First-principles data

Iron replacing aluminum (Fe_Al) in wurtzite aluminum nitride (charge +1, spin 2, about C3v symmetry, nucleus: Al with 4 N at 1.89 Å, 5.01 Å from the atom with the most spin) was studied in DD-PBE0 on HSE06 geometries (remark: the isotropic part lacks core polarization), where its ²⁷Al Fermi contact coupling A_iso equals -0.86 MHz and its ²⁷Al anisotropic hyperfine constant b (A∥ = a + 2b) equals 0.11 MHz.
Iridium in an interstitial position (Ir_i) in alpha-alumina (charge +2, spin 1/2, about Ci symmetry, nucleus: Al with 6 O at 1.82 to 2.08 Å, 2.87 Å from the atom with the most spin, mean of 2 alike) was studied in PBEsol on HSE06 geometries (remark: the isotropic part lacks core polarization), where its ²⁷Al Fermi contact coupling A_iso equals -2.84 MHz and its ²⁷Al anisotropic hyperfine constant b (A∥ = a + 2b) equals 0.59 MHz.